Calculated properties

Al₂EuSi₂ (space group No. 164), (112̄0) face, film thickness 8.4 Å by PBE -> net spin moment 1.40 μ_B/atom
ZnMgSe₂ (space group No. 160), (112̄0) face, film thickness 8.3 Å by PBE+D3 -> valence band maximum below the vacuum level 5.97 eV
PdSi (space group P4/nmm), (110) surface, 9.6 Å film by LDA (remark: doubtful) -> density of states N(E) averaged over approximately EF ± 0.2 eV 0.231 states/eV per atom
CdCa₂C₃N₆ (space group No. 12) by optB88-vdW (remark: doubtful: it includes the strain energy of another functional's geometry) -> enthalpy of mixing ΔH_mix from the R3̄m end members CaCN₂ and CdCN₂ 0.223 meV atom⁻¹